Within PBEsol ΔSCF on r²SCAN+rVV10 geometries, a surface Co atom (bonded to 9 Co, and to Cl and Mo of the adsorbate; level with the adsorbate-free surface's top heavy atom; one of 4 alike) beside reacted MoCl5 (split into Cl4Mo (on Co) and Cl (on Co)) on clean Co(0001) (coverage 1.19 per nm²) (remark: its lab check passed, but had no case like this; other products may be lower; about the mean of a spin-split line) is found to have a XPS chemical shift of Co 2p3/2 from the substrate component of -0.33 eV. A surface Co atom (bonded to 7 Si, and to Si of the adsorbate; 0.5 Å below the adsorbate-free surface's top heavy atom) beside reacted SiH3(NEt2) (split into C4H12NSi (on Co and Si) and H (on Co and Si)) on CoSi2(111) (bare, Si-Co-Si termination) (coverage 0.91 per nm²) was studied in PBEsol ΔSCF on r²SCAN+rVV10 geometries (remark: its lab check passed, but had no case like this; other products may be lower), where its XPS chemical shift of Co 2p3/2 from the substrate component equals 0.19 eV.